Computed values

Co3Ni2Si10 [R-3m], -3% uniaxial strain along [1-100] by GFN1-xTB (tight binding) → volume per atom 14 Å3/atom
Pb3STe2 [Cmcm] by DFT-PBEsol → volume per atom 31 Å3/atom